* PaMnCl6 (space group P-31m, trigonal): r2SCAN+U+rVV10 fully spin-polarised energy range at the top of the valence band 2.18 eV, energy of the other spin channel's band edge above the conduction band minimum 0.63 eV
* AmSr2K3O6 (space group C2/m, monoclinic): r2SCAN fully spin-polarised energy range at the top of the valence band 1.03 eV, energy of the other spin channel's band edge above the conduction band minimum 1.70 eV
* PuNaKBr6 (space group P-31c, trigonal): r2SCAN+U fully spin-polarised energy range at the top of the valence band 0.18 eV, energy of the other spin channel's band edge above the conduction band minimum 1.17 eV
* Fe4LuBaO7 (space group P2_1, monoclinic): r2SCAN+U fully spin-polarised energy range at the top of the valence band 0.09 eV, energy of the other spin channel's band edge above the conduction band minimum 0.12 eV
* NiCoTe2O6 (space group C2, monoclinic): r2SCAN+U fully spin-polarised energy range at the top of the valence band 0.43 eV, energy of the other spin channel's band edge above the conduction band minimum 0.24 eV
* Mo2GdRbO8 (space group P-3m1, trigonal): r2SCAN fully spin-polarised energy range at the top of the valence band 0.00 eV, energy of the other spin channel's band edge above the conduction band minimum 0.14 eV
* IrNi2ZnO6 (space group R3, rhombohedral): r2SCAN+U fully spin-polarised energy range at the top of the valence band 0.17 eV, energy of the other spin channel's band edge above the conduction band minimum 2.64 eV
* NpNaRb2Cl6 (space group P2_1/c, monoclinic): r2SCAN+U fully spin-polarised energy range at the top of the valence band 2.41 eV, energy of the other spin channel's band edge above the conduction band minimum 0.78 eV